crystal & space group & method & volume [Å³ per atom] \\
\hline
BaPt$_2$GeBi & #11 & PET-OMAD-S (machine-learned potential) & 23 \\